Simulation summary

1. reaction Ru(cymene)(chd)* → Ru(cyclo[C(CH(CH3)2)CHCHC(CH2)CHCH])(chd)* + H* on Ru(0001) precovered with 5.7 NH per nm², 1.59 nm² cell, chd: 1,3-cyclohexadiene, cymene: p-cymene: harmonic transition-state theory on RPBE//rev-vdW-DF2 (remark: may be too fast, as any rise to the separated fragments isn't counted; the reactant is unbound in this method, so this means little) log₁₀ of the forward rate constant kf (s⁻¹) at 200 °C -6.8, log₁₀ of the forward rate constant kf (s⁻¹) at 300 °C -3.5, log₁₀ of the forward rate constant kf (s⁻¹) at 400 °C -1.2
2. the reaction cyclo[CH2CHCHCHCHCH]* → C6H6* + H* on Mo(321): harmonic transition-state theory on optB88-vdW//rev-vdW-DF2 (remark: the same calculation in rev-vdW-DF2 missed its lab check on barriers) log₁₀ of the forward rate constant kf (s⁻¹) at 200 °C 11.5, log₁₀ of the forward rate constant kf (s⁻¹) at 300 °C 11.8, log₁₀ of the forward rate constant kf (s⁻¹) at 400 °C 12.1, log₁₀(k_−1/s⁻¹), reverse step, per site with θ = 1 for each reacting adsorbate, T = 300 °C 4.4